Calculated properties

Within rev-vdW-DF2, tetragonal Zn$_{4}$TaTi (space group P4/mmm) (keeping the TiVZn$_{4}$ lattice) is found to have an average DOS within approximately ±0.2 eV of the Fermi level of 0.488 states/eV per atom.
Within r2SCAN, Nb6Cu3Ag (space group Amm2) (-2.25% biaxial strain in the (010) plane) is found to have an average DOS within approximately ±0.2 eV of the Fermi level of 0.554 states/eV per atom, an E$_{strained}$ − E$_{unstrained}$ of 16.00 meV per atom and an avg. in-plane stress (+ = tension) of -7.304 GPa.
rhombohedral AlB$_{3}$N$_{3}$P (space group R3m) was studied in r2SCAN, where its average DOS within approximately ±0.2 eV of the Fermi level equals 0.065 states/eV per atom.
Within PBEsol, orthorhombic NiPtSi$_{2}$ (space group Pmc2$_{1}$) (keeping the CoNiSi$_{2}$ lattice) is found to have an average DOS within approximately ±0.2 eV of the Fermi level of 0.239 states/eV per atom.
Ti2NbAl5 (space group Pmm2) was studied in r2SCAN, where its average DOS within approximately ±0.2 eV of the Fermi level equals 0.437 states/eV per atom.
hexagonal Zr$_{4}$C$_{2}$SbS (space group P-6m2) was studied in r2SCAN+SOC, where its average DOS within approximately ±0.2 eV of the Fermi level equals 0.366 states/eV per atom.
Within r2SCAN, rhombohedral Sn$_{4}$MgSe$_{5}$ (space group R-3m) (+1% biaxial strain parallel to (0001), zero out-of-plane strain) is found to have an average DOS within approximately ±0.2 eV of the Fermi level of 0.016 states/eV per atom, an E$_{strained}$ − E$_{unstrained}$ of 1.950 meV per atom and an avg. in-plane stress (+ = tension) of 1.184 GPa.
Within optB88-vdW, Pd5SnSe2 (space group I4/mmm) (-3% biaxial strain in the (001) plane) is found to have an average DOS within approximately ±0.2 eV of the Fermi level of 0.344 states/eV per atom.
Within r2SCAN, hexagonal Ir$_{3}$Co$_{2}$Ti$_{3}$ (space group P-62m) (under uniaxial strain of -3.6% in the [0001] direction) is found to have an average DOS within approximately ±0.2 eV of the Fermi level of 0.960 states/eV per atom, an E$_{strained}$ − E$_{unstrained}$ of 17.07 meV per atom and a uniaxial tensile stress (negative in compression) of -10.45 GPa.
Within HSE06, orthorhombic VSi$_{2}$ (space group Fddd) is found to have an average DOS within approximately ±0.2 eV of the Fermi level of 0.255 states/eV per atom.
monoclinic WTiHfSi$_{6}$ (space group P2) was studied in optB88-vdW, where its average DOS within approximately ±0.2 eV of the Fermi level equals 0.254 states/eV per atom.
Within r2SCAN, tetragonal Rh$_{3}$Nb$_{2}$Ti (space group P4/mmm) is found to have an average DOS within approximately ±0.2 eV of the Fermi level of 0.697 states/eV per atom.